Simulation summary

At the r2SCAN level, an O vacancy near the interface of amorphous SiO2 on amorphous InGaZnO4 (model 2) (2.1 Å into the amorphous InGaZnO4 from interface 2, at a site bonded to 1 Ga + 2 In + 1 Zn) (remark: one site in one model; one charge is only metastable; the glass itself may hold the carrier; not converged with the cell's size; a lower structure may be missing; the same calculation in HSE06 missed its lab check) shows a Fermi level above the amorphous InGaZnO4 VBM at which charge states +2 and 0 have equal formation energy of 2.45 eV.